First-principles data

A (0001) film of Pt3Zn2 (about 11 Å thick ({111} on the underlying cubic axes), with Ir for the outermost Pt) was studied in LDA+SOC, where its density of electronic states g(E) within roughly 0.2 eV on either side of the Fermi level equals 0.749 states/eV per atom.

Within OFR2, the (101) facet of TiNb2Ru3 (space group P4/mmm) (11.6 Å film) is found to have a density of electronic states g(E) within roughly 0.2 eV on either side of the Fermi level of 0.662 states/eV per atom.

Within HSE06, CoSi (space group Pnma) is found to have a density of electronic states g(E) within roughly 0.2 eV on either side of the Fermi level of 0.156 states/eV per atom, a spin polarization near EF of 19.02 % and a maximum site-projected spin moment of 0.798 μ_B.

Within LDA, the (110) facet of CaSc4Pd5 (space group P4/mmm) (4.7 Å film) is found to have a density of electronic states g(E) within roughly 0.2 eV on either side of the Fermi level of 0.654 states/eV per atom.

Within PBEsol, the (11-20) surface of Ti3Cu4Al2 (space group P-3m1) (8.5 Å film) is found to have a density of electronic states g(E) within roughly 0.2 eV on either side of the Fermi level of 0.729 states/eV per atom, a spin polarization near EF of -4.52 % and a maximum site-projected spin moment of 0.626 μ_B.

Within vdW-DF2, the (001) surface of Pt5PdCu6 (space group P2/m) (13.0 Å film) is found to have a density of electronic states g(E) within roughly 0.2 eV on either side of the Fermi level of 0.871 states/eV per atom.

Within LDA, a two-dimensional structure of NiSe (space group R-3m) (1 layer) is found to have a density of electronic states g(E) within roughly 0.2 eV on either side of the Fermi level of 0.734 states/eV per atom.

The (10-10) surface of Sc3Ru2PdIn3 (space group P-62m) (19.8 Å film) was studied in optB88-vdW, where its density of electronic states g(E) within roughly 0.2 eV on either side of the Fermi level equals 0.738 states/eV per atom.